According to LDA, Co2PtNi (Cmmm) has a N(E) within ~0.2 eV of E_F of 1.223 states/eV per atom, a mean Fermi speed of 2.983 10⁵ m/s, a spin polarization around the Fermi energy of -67.70 % and a maximum atom-resolved spin moment of 1.688 Bohr magnetons.
According to rev-vdW-DF2, cubic Lu2AgTl (#225) has a N(E) within ~0.2 eV of E_F of 0.723 states/eV per atom and a mean Fermi speed of 2.776 10⁵ m/s.